DFT results

orthorhombic Th₂Ru₅B₄ in No. 69, substrate: Si(001) by r²SCAN -> misfit strain for the best simple lattice match to Si(001) 13.6 %, area of the smallest cell lattice-matched to silicon (001) to within 2% 178 Å²